Simulation summary

At the DFT-PBE level, the (10-10) AlGa5N6 surface (P31m) (film 4.8 angstroms in thickness) shows a computed smallest direct gap of 1.288 eV.

At the DFT-HSE06 level, the (001) B1 caesium bromide surface (film 7.2 angstroms in thickness) shows a computed smallest direct gap of 5.311 eV. In experiments on bulk CsBr (Pm-3m), the band gap is 7.3 eV.